Br4 Cs1 F4 Rb3 (Amm2, #38) by HSE06 hybrid DFT → mean distance from Cs to its 5 nearest neighbours 2.965 Å